Simulation summary

| crystal | space group | functional | result |
|---|---|---|---|
| MnRh5Se8 | F-43m | DFT-r2SCAN | average electron effective mass 0.86 m_0 |
| tetragonal ZnIn8 | I4/mmm | DFT-r2SCAN | shear modulus G 6.3 GPa; Young's modulus 18.0 GPa; Poisson's ratio σ 0.43; D_calc 7.28 g/cm^3; bulk modulus of elasticity 44.5 GPa; universal anisotropy index (5G_V/G_R + K_V/K_R − 6) 0.35 |
| tetragonal NaAg3Cl4 | I-42m | r2SCAN+rVV10 | volume 22.4 Å³/atom |
| K3PaTe8 | I-42m | r2SCAN+rVV10 | calculated E_g^dir 0.93 eV; bandgap calculated with spin–orbit coupling (SOC) 0.77 eV |